First-principles data

[r²SCAN] Mn16Ge3SbTe8 [Cm]: G = 13 GPa, modulus of elasticity in tension = 32 GPa
[r²SCAN+U] CaNi2O3(O2) [Pmmn]: G = 39 GPa, modulus of elasticity in tension = 104 GPa
[r²SCAN+rVV10] RbKPdP2 [Cmcm]: G = 13 GPa, modulus of elasticity in tension = 34 GPa
[r²SCAN] ZnIn2SiN4 [Pc]: G = 82 GPa, modulus of elasticity in tension = 211 GPa
[r²SCAN] P-phase NaNbO3 [Pbcm]: G = 68 GPa, modulus of elasticity in tension = 171 GPa
[r²SCAN] HgAl2GeAs4 [I-42m]: G = 38 GPa, modulus of elasticity in tension = 97 GPa
[r²SCAN+rVV10] LiBaTe2 [P4/nmm]: G = 17 GPa, modulus of elasticity in tension = 43 GPa
[r²SCAN+rVV10] Ba2AuP [P2_1/m]: G = 17 GPa, modulus of elasticity in tension = 45 GPa